PBEsol (partly with r2SCAN force constants) + T-matrix and Boltzmann transport run on beta-Ga2O3 (space group No. 12), F_O center, threefold-coordinated O site with two octahedral Ga neighbors, charge state +1, free-carrier scattering neglected, directionally averaged (remark: the same calculation in r2SCAN missed its lab check on dopants that give free carriers; the defect's scattering is probably a little low) finished: threshold defect concentration (lowering the lattice thermal conductivity at 300 K by 10%) = 2e+20 cm⁻³
HSE06 (partly with r2SCAN force constants) + T-matrix and Boltzmann transport run on β-SiC, Pt_C center, uncharged (remark: the same calculation in r2SCAN missed its lab check; from a small supercell, whose images affect the defect strongly) finished: threshold defect concentration (lowering the lattice thermal conductivity at 300 K by 10%) = 1.7e+18 cm⁻³, threshold defect concentration (lowering the lattice thermal conductivity at 300 K by 50%) = 2.8e+19 cm⁻³
HSE06 (partly with r2SCAN force constants) + T-matrix and Boltzmann transport run on monoclinic HfO2, Nb_Hf center, charge state +1, free-carrier scattering neglected, directionally averaged (remark: the same calculation in r2SCAN missed its lab check on dopants that give free carriers; the defect's scattering is probably a little low; the host's anharmonic force constants fit less well than usual) finished: threshold defect concentration (lowering the lattice thermal conductivity at 300 K by 10%) = 2.4e+20 cm⁻³
r2SCAN + T-matrix and Boltzmann transport run on rocksalt MgO, Rh_Mg center, defect charge +1, carrier-phonon scattering not included (remark: this method missed its lab check on dopants that give free carriers; the defect's scattering is probably a little low) finished: threshold defect concentration (lowering the lattice thermal conductivity at 300 K by 10%) = 3.2e+19 cm⁻³, threshold defect concentration (lowering the lattice thermal conductivity at 300 K by 50%) = 5.1e+20 cm⁻³
r2SCAN + T-matrix and Boltzmann transport run on cubic diamond (C), W_C center, net charge: +1, unpaired electrons: 1, free-carrier scattering omitted (remark: this method missed its lab check on dopants that give free carriers; leaves out scattering by the defect's spin or reorientation; rough, as its electronic state depends on the k-points; the force constants are rough) finished: threshold defect concentration (lowering the lattice thermal conductivity at 300 K by 10%) = 7.1e+17 cm⁻³, threshold defect concentration (lowering the lattice thermal conductivity at 300 K by 50%) = 1e+19 cm⁻³
PBEsol (partly with r2SCAN force constants) + T-matrix and Boltzmann transport run on ZnInGaO4 (space group No. 160), Nb_In center, ordered cell, q = +2, no phonon-electron scattering, isotropic average (remark: the same calculation in r2SCAN missed its lab check on dopants that give free carriers; the defect's scattering is probably a little low; the change in the bonds probably reaches beyond the atoms calculated; the real, disordered material conducts heat much less well) finished: threshold defect concentration (lowering the lattice thermal conductivity at 300 K by 10%) = 3.6e+19 cm⁻³, threshold defect concentration (lowering the lattice thermal conductivity at 300 K by 50%) = 9.5e+20 cm⁻³
r2SCAN + T-matrix and Boltzmann transport run on wurtzite AlN, C_Al center, orientational average, C in an off-center position, net defect charge -1, free-carrier scattering omitted (remark: this method missed its lab check on dopants that give free carriers; the defect's scattering is probably a little low) finished: threshold defect concentration (lowering the lattice thermal conductivity at 300 K by 10%) = 8e+18 cm⁻³, threshold defect concentration (lowering the lattice thermal conductivity at 300 K by 50%) = 1.2e+20 cm⁻³
HSE06 (partly with r2SCAN force constants) + T-matrix and Boltzmann transport run on α-Al2O3, C_O center, charge state -2, free-carrier scattering neglected, directionally averaged (remark: the same calculation in r2SCAN missed its lab check on dopants that give free carriers; the defect's scattering is probably a little low; the change in the bonds probably reaches beyond the atoms calculated) finished: threshold defect concentration (lowering the lattice thermal conductivity at 300 K by 10%) = 6.7e+19 cm⁻³
PBEsol (partly with r2SCAN force constants) + T-matrix and Boltzmann transport run on zincblende Ge0.5Si0.5, B_Ge center, modeled as ordered, charge state q = -1, no phonon scattering by electrons or holes (remark: the same calculation in r2SCAN missed its lab check on dopants that give free carriers; the real, disordered material conducts heat much less well) finished: threshold defect concentration (lowering the lattice thermal conductivity at 300 K by 10%) = 1.3e+19 cm⁻³, threshold defect concentration (lowering the lattice thermal conductivity at 300 K by 50%) = 1.9e+20 cm⁻³
HSE06 (partly with r2SCAN force constants) + T-matrix and Boltzmann transport run on tetragonal rutile SnO2, Sc_Sn center, charge state -1, free-carrier scattering neglected, directionally averaged (remark: the same calculation in r2SCAN missed its lab check on dopants that give free carriers; the defect's scattering is probably a little low) finished: threshold defect concentration (lowering the lattice thermal conductivity at 300 K by 10%) = 9e+19 cm⁻³
HSE06 (partly with r2SCAN force constants) + T-matrix and Boltzmann transport run on diamond-cubic Ge (space group Fd-3m), As on Ge's site, charge +1, no free-carrier scattering (remark: the same calculation in r2SCAN missed its lab check on dopants that give free carriers) finished: threshold defect concentration (lowering the lattice thermal conductivity at 300 K by 10%) = 3.2e+20 cm⁻³
HSE06 (partly with r2SCAN force constants) + T-matrix and Boltzmann transport run on α-GaN, B_N center, orientationally averaged, +4 charge state, B displaced on relaxation into an interstitial–vacancy-like pair, without phonon–carrier scattering (remark: the same calculation in r2SCAN missed its lab check on dopants that give free carriers; the defect's scattering is probably a little low; from a small supercell, whose images affect the defect strongly; the force constants are rough) finished: threshold defect concentration (lowering the lattice thermal conductivity at 300 K by 10%) = 1e+18 cm⁻³, threshold defect concentration (lowering the lattice thermal conductivity at 300 K by 50%) = 1.7e+19 cm⁻³